| compound | symmetry | functional | remark | highest zone-center phonon [cm⁻¹] |
|---|---|---|---|---|
| Sn4Al2Sr3 | C2/m, No. 12 | PBEsol | without LO-TO splitting | 256 |
| Zn3Mg2S4Se | I-4m2 | SevenNet-l3i5+D3(BJ) (machine-learned potential) | without LO-TO splitting | 388 |
| PdSrPO6 | P312, No. 149 | SevenNet-0 (machine-learned potential) | without LO-TO splitting | 683 |
| Ru2Ta3 | R-3m, No. 166 | MACE-MPA-0 (machine-learned potential) | without LO-TO splitting | 140 |
| TiScP2 | P4/mmm, No. 123 | PBEsol | without LO-TO splitting | 420 |
| YLi3As2 | P-3m1, No. 164 | SevenNet-l3i5 (machine-learned potential) | without LO-TO splitting | 388 |
| CuFe2Ca2 | Immm, No. 71 | PBEsol | not the ground state; without LO-TO splitting | 247 |
| scandium aluminate (ScAlO3) | P63/mmc, No. 194 | LDA | without LO-TO splitting | 793 |
| Ru2DyBP | Cmcm, No. 63 | MACE-MPA-0 (machine-learned potential) | without LO-TO splitting | 806 |
| KPtH3 | P63/mmc | HSE06 | without LO-TO splitting | 1570 |
| ZnPd2FeSc4 | R-3m, No. 166 | PBEsol | without LO-TO splitting | 257 |
| Sn2VReS8 | Imm2 | r2SCAN+D3(BJ) | without LO-TO splitting | 425 |